{"compound": "Ga3Se4", "space_group": "#12", "method": "r2SCAN+rVV10", "net magnetic moment μ [μB per atom]": 0.00}
{"compound": "TiCrB4", "space_group": "#191", "system": "spin polarisation off", "method": "r2SCAN meta-GGA", "shear elastic modulus [GPa]": 239, "Young's modulus of elasticity [GPa]": 559}
{"compound": "WCoB", "space_group": "#62", "method": "r2SCAN meta-GGA", "mean linear thermal expansion coefficient at 300 K within the full quasi-harmonic approximation (r2SCAN) [ppm/°C]": 5.9, "percentage of the positive CTE contribution offset by negative-Grüneisen modes at 300 K (r2SCAN) [%]": 0.00}
{"compound": "Ba2GeSiP4", "space_group": "#13", "method": "r2SCAN meta-GGA", "net magnetic moment μ [μB per atom]": 0.00}
{"compound": "Be4As2S", "space_group": "#156", "method": "r2SCAN+rVV10", "formation energy from the elements [eV per atom]": -0.42}
{"compound": "Hg2CdSeS2", "space_group": "#36", "method": "r2SCAN+rVV10", "bulk modulus K [GPa]": 59}
{"compound": "CoZrRuO6", "space_group": "#163", "method": "r2SCAN+U", "average volume per atom [Å3/atom]": 10.7}
{"compound": "K4BN2Cl", "space_group": "P321", "method": "r2SCAN meta-GGA", "formation energy from the elements [eV per atom]": -0.93}
{"compound": "PbBiTe3(10-11) slab", "space_group": "#148", "method": "r2SCAN+rVV10", "remark": "perhaps lowered by a distortion", "E_surf [J/m2]": 0.23}
{"compound": "PdCrSe3", "space_group": "#162", "method": "HSE06+D3", "remark": "the magnetic order is undecided", "net magnetic moment μ [μB per atom]": 0.00}
{"compound": "Mn2O3 (manganic oxide)", "space_group": "#15", "method": "r2SCAN+U", "mass per unit volume [g/cc]": 5.09, "energy relative to the most stable decomposition products [meV atom⁻¹]": 54, "experiment": "Mn2O3 (phase not stated): density = 4.8 g/cm³"}
{"compound": "VMo2Cr", "space_group": "#53", "method": "r2SCAN meta-GGA", "formation energy from the elements [eV per atom]": 0.23}
{"compound": "CuO (copper monoxide)", "space_group": "#167", "method": "r2SCAN+U", "calculated band gap [eV]": 1.37}
{"compound": "YCoMnO5", "space_group": "#123", "method": "r2SCAN+U", "average volume per atom [Å3/atom]": 13.0}
{"compound": "NiIrCl5", "space_group": "#12", "method": "r2SCAN+U+rVV10", "average volume per atom [Å3/atom]": 21.2}
{"compound": "CuSc2TaN4", "space_group": "Cm", "method": "r2SCAN meta-GGA", "mass per unit volume [g/cc]": 7.05, "energy relative to the most stable decomposition products [meV atom⁻¹]": 129, "cohesive energy (E_coh) [eV per atom]": 6.27}
{"compound": "Bi4Co3IO14", "space_group": "Cm", "method": "r2SCAN+U", "shear elastic modulus [GPa]": 42, "Young's modulus of elasticity [GPa]": 111}
{"compound": "Co4BeSi8", "space_group": "Cmmm", "method": "r2SCAN meta-GGA", "mass per unit volume [g/cc]": 5.09, "cohesive energy (E_coh) [eV per atom]": 4.91, "density of states at the Fermi level [per eV per atom]": 0.179}
{"compound": "BeCN2", "space_group": "#166", "method": "G₀W₀@r2SCAN", "G0W0-corrected r2SCAN minimum direct band gap [eV]": 6.47, "G₀W₀/r²SCAN gap difference Eg(direct) − Eg(fundamental) [eV]": 0.33}
{"compound": "Rh2Si2Se", "space_group": "#62", "method": "r2SCAN+rVV10", "average volume per atom [Å3/atom]": 15.7}
{"compound": "ordered Sc0.25Ga0.75N", "space_group": "#156", "method": "r2SCAN meta-GGA", "net magnetic moment μ [μB per atom]": 0.00}
{"compound": "Nb4CrC4", "space_group": "#87", "system": "double counting: fixed, bands: pbesol, kelvin: 600", "method": "PBEsol+DMFT at 600 K with a fixed double counting, paramagnetic", "calculated paramagnetic-phase band gap from dynamical mean-field theory [eV]": 0.0, "DMFT mass enhancement": 1.46, "Sommerfeld parameter γ per f.u. in dynamical mean-field theory (DMFT) [mJ/(mol K²)]": 14.1, "largest long-lived local moment of the paramagnet along a single axis from dynamical mean-field theory [μB]": 0.66, "largest equal-time local moment along one axis in DMFT [μB]": 2.10}
{"compound": "Li3BP2O8", "space_group": "C2/c", "system": "(10-1) surface", "method": "r2SCAN meta-GGA", "E_surf [J/m2]": 0.60}
{"compound": "InTa2N2", "space_group": "#14", "method": "r2SCAN meta-GGA", "mass per unit volume [g/cc]": 12.24, "energy relative to the most stable decomposition products [meV atom⁻¹]": 68, "cohesive energy (E_coh) [eV per atom]": 6.60, "density of states at the Fermi level [per eV per atom]": 0.19}